Simulation summary

Al₃GaIrSr (Pmma, No. 51) was studied in r2SCAN meta-GGA, where its shear modulus μ equals 49.0 GPa, its Young's modulus equals 119 GPa, its Poisson coefficient equals 0.22, its volumetric mass density equals 6.04 g/cc, its K equals 68.5 GPa and its universal anisotropy index A^U equals 0.57.